Computed values

Crystal & Case & Functional & Remark & ΔE_rxn including desorption of the products [eV] & Energy change on desorption of the gaseous product [eV] \\
\hline
Si(111) whose top-layer Si atoms each carry one H & etch step (*Si)SiBr3 → *SiBr + SiBr2(g) (SiBr2 leaving), 1.15 nm² surface cell & ωB97M-V//r2SCAN+rVV10 with a CCSD(T) cluster correction & r2SCAN+rVV10 missed its lab check on desorption & 1.78 & 0.32 \\